Simulation summary

When low-density amorphous InGaZnO₄ (4.75 g/cm³) with one O atom replaced by F (charge -1, as a fluoride ion, with two electrons trapped near it, with F bonded to Ga at 1.84 Å, Zn at 2.17 Å) is calculated with r²SCAN (remark: a learned potential made the glass; in a larger cell the conduction band may take its electrons), the highest harmonic wavenumber of the defect's atoms, with the host held is 470 cm-1 and the Bader charge of that F is -0.79 e.
When F occupying the oxygen site in amorphous 1:4:1 In-Ga-Zn oxide (charge -1, as a fluoride ion, with two electrons trapped near it, with F bonded to Ga at 1.90 Å, In at 2.20 Å) is calculated with r²SCAN (remark: a learned potential made the glass; the ion has left its site, so it's more like an interstitial near a neutral vacancy), the highest harmonic wavenumber of the defect's atoms, with the host held is 434 cm-1 and the Bader charge of that F is -0.79 e.